DFT results

| crystal | symmetry | case | theory | minimum Li–Al interatomic distance in charge state +4 [Å] | off-center displacement of Li (charge state +4) [Å] | minimum Li–P interatomic distance in charge state 0 [Å] | off-center displacement of Li (charge state 0) [Å] | minimum Li–P interatomic distance in charge state -1 [Å] | off-center displacement of Li (charge state -1) [Å] |
|---|---|---|---|---|---|---|---|---|---|
| GaAl3P4 | P-43m | Li on Ga's site, an ordered alloy | DD-RSH-CAM | 2.49 | 2.39 | 2.36 | 0.03 | 2.37 | 0.05 |